compound & case & functional & remark & defect-pair binding energy with a neighbouring V_Ta (positive: attractive, negative: repulsive) [eV] & E$_m$ into a neighbouring V_Ta [eV] & E$_a$(vacancy hop) − E$_a$(Ta self-hop), from barrier difference minus vacancy binding [eV] \\
\hline
Hf on Ta's site in amorphous Ta39Al14N47 & mean over sites & PBEsol on r2SCAN geometries & not checked against measurements; a learned potential made the glass; sites were chosen for an easy hop of the host's atom & 0.14 & 1.13 & -0.53 \\